Calculated properties

compound	space group	case	experiment	method	remark	result
Cu2Ag3Al4	Fmm2	-	-	DFT (r2SCAN)	-	electronic DOS in a window of about ±0.4 eV centered on the Fermi energy 0.278 states/eV per atom; energy of mixing ΔE_mix (reference states: Cu5Al4 and Ag5Al4, both in space group I4/mmm) 48.14 meV atom⁻¹
La3MnGaS7	P63	-	-	r2SCAN+rVV10	not the ground state	E_f -2.06 eV per atom
wurtzite ZnTe	No. 186	Ni on the Zn site (Ni_Zn), 1 out of 18	-	DFT (PBEsol)	-	ΔE_sub 1.48 eV
GeSiO4	Pmmm	Cl substituting for O (next to 3 Ge), 1 in 32	-	r2SCAN+rVV10	doubtful: it includes the strain energy of another functional's geometry	ΔE_sub 8.55 eV
bismuthinite (Bi2S3)	Pnma	-	band gap 1.3 eV (direct)	M06-2X	-	theoretical band gap 4.47 eV
monoclinic Mg2Ir3Zn6	No. 12	-	-	optB86b-vdW	-	electronic DOS in a window of about ±0.4 eV centered on the Fermi energy 0.397 states/eV per atom
tetragonal Ta4Ru	No. 87	-	-	OFR2	doubtful: it includes the strain energy of another functional's geometry	E_f -0.22 eV per atom
orthorhombic La2Ni3IrSn4	No. 21	-	-	DFT (PBEsol)	-	electronic DOS in a window of about ±0.4 eV centered on the Fermi energy 0.654 states/eV per atom
tetragonal KBa3Nb4O12	No. 123	-	-	hybrid DFT (HSE06)	-	electronic DOS in a window of about ±0.4 eV centered on the Fermi energy 0.199 states/eV per atom
hexagonal ordered Ta0.5Nb0.5N	No. 189	(10-10) face, 5.9 Å slab	-	DFT (r2SCAN)	-	electron work function 4.30 eV
trigonal Ta3MoGa2C2	No. 156	(11-20) face, 7.7 Å slab	-	hybrid DFT (HSE06)	-	electron work function 3.94 eV
Ag3Pt2Cu3	C2/m	-	-	DFT-LDA	doubtful: it includes the strain energy of another functional's geometry	energy of mixing ΔE_mix (reference states: Pt5Cu3 and Ag5Cu3, both in space group R-3m) 18.57 meV atom⁻¹
V7Sn	I4/mmm	(100) surface, 10.6 Å film	-	hybrid DFT (HSE06)	doubtful: it includes the strain energy of another functional's geometry	surface energy σ 2.49 J m⁻²
trigonal BiSb5Te9	No. 156	neutral Sb vacancy (V_Sb) (site 3 of 5), relative to the pure elements, supercell of 45 atoms	-	MACE-MPA-0+D3(BJ) (machine-learned potential)	-	defect formation energy 1.14 eV
cubic Sc5CuS8	No. 216	neutral Sc vacancy (V_Sc) (4-fold site), relative to the pure elements, supercell of 28 atoms	-	r2SCAN+D3(BJ)	-	defect formation energy 7.70 eV
SrPt2ZnGe	-	(100) slab, ca. 9 Å thick, in the ordered crystal's own setting	-	hybrid DFT (HSE06)	-	electron work function 3.71 eV